Simulation summary

zinc-blende ZnSe (space group F-43m, No. 216), H–H defect pair (H_i–H_i), charge 0, D2d symmetry | RPBE at r2SCAN's lattice | hydrogen–hydrogen bond distance in the defect centre (cell of 64 sites, Brillouin zone sampled at one point): 0.749 Å